MACE-MPA-0 (machine-learned potential) predicts that Si$_{3}$GeSn$_{2}$ [Imm2] has a bulk modulus of 64 GPa.
WC gives ordered Sn$_{0.375}$Si$_{0.625}$ [P$\bar{4}$3m] a bulk modulus of 67 GPa.